Computed values

compound, system, functional, remark, BE(Ti 2p3/2) relative to the Fermi edge with single-line experimental calibration [eV]
clean (100) surface of TiN, "surface Ti atom (bonded to 5 N, and to Si of the adsorbate; 0.1 Å below the adsorbate-free surface's top heavy atom) beside reacted SiI4 (split into I3Si (on Ti) and I (on Ti)), coverage = 0.86/nm2", RPBE ΔSCF on r2SCAN+rVV10 geometries, "its lab check passed, but had no case like this; its calibration, in a metal, may not carry over; other products may be lower", 454.72